Computed values

According to r²SCAN, Al adatom on CsCl-type NiAl(110), one per surface cell (93 Å² surface cell) (remark: not checked against measurements) has a k∥-conserving fraction of electron reflection of 0.66 and a proportion of electrons scattered into another band on reflection of 0.07.
According to CCSD(T)//ωB97X-D3(BJ), gas-phase negative ion formation via e⁻ + AlF2Cl → AlF2⁻ + Cl (remark: not checked against measurements) has a thermodynamic threshold energy at 0 K of 3.00 eV.
At the rev-vdW-DF2 level, adsorbed CHC on Rh(211) with preadsorbed O at 5.6 atoms/nm² (1.07 nm² cell) (remark: the search may have missed a lower arrangement of the layer) shows an adsorbate net charge from Bader charge analysis of -0.37 e, a change in work function due to adsorption of -0.04 eV and a maximum harmonic vibrational wavenumber of the adsorbate of 3023 cm⁻¹.
At the r2SCAN on r2SCAN+rVV10 geometries level, a B atom (in BCl2; bonded to 2 Cl, and to O of the surface) of reacted BCl3 (split into BCl2 (on Mo and O) and Cl (on Mo)) on Mo(110) surface with a 1/2 ML (2×1) oxygen overlayer in threefold sites (coverage 0.89 per nm²) (remark: other products may be lower) shows a Bader atomic charge q(B) in the electronic ground state of 2.17 e, a Bader atomic charge q(B) in the core-hole final state, hole charge counted of 1.04 e and a core-hole-induced increase in the adsorbate's Bader electron count (overestimates CT) of 1.15.